First-principles data

Crystal & Space group & System & Method & Remark & Result \\
\hline
α-quartz SiO2 & P3221 & C on Si's site next to interstitial Cu, charge 0, C1 symmetry & PBEsol at r²SCAN's lattice & - & mean distance from C to 2 O neighbours (for the defect's C) 1.289 Å \\
monoclinic HfO$_2$ & - & $\mathrm{Ti_{Hf}}$-$\mathrm{Mg_{Hf}}$ pair, spin-polarized, total moment 0 μB at charge state 0 and 1 μB at charge state -1, not the lowest-energy structure but a metastable one at charge state -1 & DD-r²SCAN & one charge is never the lowest (negative U); the host also self-traps holes; such values missed their lab check & vertical emission energy if radiative (hole capture at charge -1) 2.88 eV; vertical photoionization energy (hole release from charge 0) 5.21 eV \\